Au₂BrI (No. 38) / PBE+D3(BJ) (remark: without LO-TO splitting) / highest-frequency Γ mode without LO–TO splitting 193 cm⁻¹
rocksalt BaTe, +3.6% uniaxial strain along [001] / LDA / calculated band gap 1.33 eV
HfTi3O8 (P2), +2.25% biaxial strain in the (001) plane / r2SCAN0 / calculated band gap 5.21 eV
NaTi₂O₃ (No. 164), -3.6% uniaxial strain along [11-20] / LDA / mean density of states in a window of roughly ±0.2 eV centred on EF 0.330 states/eV per atom
SnSi₃CGe₃ (No. 8), +0.75% uniaxial strain along [010] / GGA-PBE / calculated band gap 0.00 eV
SnSi₃ (No. 160), +1% uniaxial strain along [11-20] / GFN1-xTB (tight binding) / E_strained − E_unstrained 0.647 meV atom⁻¹ / σ_uniaxial (tensile > 0) 0.867 GPa
AgAu₂In (No. 216) / MACE-MPA-0 (machine-learned potential) / volume 19.0 A^3/atom
MoC (No. 194), on the lattice of MoN / rev-vdW-DF2 / mean density of states in a window of roughly ±0.2 eV centred on EF 0.357 states/eV per atom / mean magnitude of the group velocity on the Fermi surface 4.032 10⁵ m/s
Ge₂Sb₂Te₅ (No. 8) / GGA-PBEsol / volume 29.9 A^3/atom
NiMn (No. 123), -0.75% uniaxial strain along [001] / GGA-PBEsol / a 2.487 angstrom / c-axis lattice parameter 3.546 angstrom / ρ_calc 8.607 g/cm³ / mean distance to the closest neighbouring atom 2.487 angstrom / smallest first-neighbour distance of nickel 2.487 angstrom / largest Ni–ligand distance in the first coordination shell 2.497 angstrom; vs experimental value: unstrained NiMn (L1_0, P4/mmm): a = 2.6, c = 3.55 Å (small primitive tetragonal cell)
Ga₄P₃As (No. 38), +1.5% uniaxial strain along [100] / GGA-PBEsol / volume 20.9 A^3/atom
rutile HfO₂, +0.8% biaxial strain in the (001) plane / GGA-PBEsol / low-frequency dielectric constant 26.9; vs experimental value: HfO2 (phase not stated): static permittivity 25 (gate dielectric)
Pb₂TiZrO₆ (No. 123) / SevenNet-0 (machine-learned potential) / elastic constant C44 65.61 GPa
CuGaAsBr (No. 24) / rSCAN / CBM effective mass 0.08 m₀
Sr₂BiTaO₆ (No. 25), at 2 GPa / GGA-PBEsol (remark: doubtful) / CBM effective mass 3.32 m₀
Mn₃Fe₃GaGe (No. 99), +0.75% biaxial strain in the (001) plane / GGA-PBEsol / mean density of states in a window of roughly ±0.2 eV centred on EF 0.733 states/eV per atom / spin polarization near the Fermi level 25.56 % / maximum local spin moment 2.139 Bohr magnetons